HSEsol run on MgZn2As2 (space group P-3m1) finished: low-frequency dielectric constant = 26.9
r2SCAN+rVV10 run on Ta2NbN4 (space group I4/mmm) finished: formation energy = -1.27 eV/atom
HSE06 run on ZnAlSiAsTe3 (space group Cm) finished: net magnetic moment μ = 0.00 Bohr magnetons per atom
r2SCAN run on Nb2VMo2ReAl2 (space group C2), wavelength: 633, thickness: 10 finished: average 400–700 nm optical absorption per particle volume for a small spherical nanoparticle in water = 9.2 μm² per μm³, average 700–1350 nm optical absorption per particle volume for a small spherical nanoparticle in water = 3.7 μm² per μm³, mean interband contribution to Im ε between 800 and 2500 nm = 58.7
r2SCAN run on Fe3GaTe2 (space group P63/mmc) finished: density = 6.63 g cm⁻³, formation energy with respect to competing phases = 90 meV/atom, cohesive energy of the solid = 3.67 eV/atom, density of states at the Fermi energy = 0.61 per eV per atom
r2SCAN run on KCd2AlTe4 (space group Pmn21) finished: compression modulus = 28 GPa
derived from AMSET without the carriers' screening of phonons (r2SCAN's bands fitted to HSE06's, with spin-orbit coupling), and from the phonons' Boltzmann equation (r2SCAN+rVV10) run on NaInSb2 (space group P21) finished: dimensionless figure of merit at 600 K, optimized over hole concentration, with the phonon thermal conductivity scaled from 300 K = 1.14
r2SCAN run on Cu2MnGe (space group I4/mmm), (001) surface finished: surface energy per unit area = 1.12 J/m2
r2SCAN run on PdAu3Al4 (space group R3) finished: atomic volume = 15.8 Å3/atom
a fit to the RPA's screening (on r2SCAN's bands) run on Cu2InAlSeS3 (space group P1) finished: range-separation parameter of the model dielectric function = 1.25 Å⁻¹
r2SCAN+U run on TiVO4 (space group Pc) finished: compression modulus = 210 GPa
r2SCAN run on NiH2 (space group Fm-3m) finished: atomic volume = 5.4 Å3/atom